Calculated properties

Compound, Functional, Remark, Result
amorphous Zr56P25Ir14Si5, r2SCAN meta-GGA, a learned potential made the glass; not converged, S(300 K) -0.4 uV/K
Ta0.95Hf0.05O2.475 glass, r2SCAN+rVV10, a learned potential made the glass, harmonic phonon specific heat at 500 K 0.345 J/g·K; harmonic phonon specific heat at 600 K 0.358 J/g·K
Ta0.67Ge0.33O2.335 glass, r2SCAN+rVV10, a learned potential made the glass; this method failed its lab check; its conductivities tend to be low, κAF(600 K) 0.729 W m⁻¹ K⁻¹
Hf0.79Al0.15La0.06O1.895 glass, r2SCAN+rVV10, a learned potential made the glass, harmonic phonon specific heat at 500 K 0.349 J/g·K; harmonic phonon specific heat at 600 K 0.361 J/g·K